Calculated properties

We ran r2SCAN with HSE06 band edges on a film of YGe on InAs(001) (remark: this method failed its lab check) and found that its Schottky barrier height for electrons is -0.62 eV and its Schottky barrier height for holes is 0.87 eV.
When a film of V3Pt on Si(110) is calculated with r2SCAN with HSE06 band edges (remark: this method failed its lab check), the Schottky barrier height for electrons is 0.67 eV and the Schottky barrier height for holes is 0.45 eV.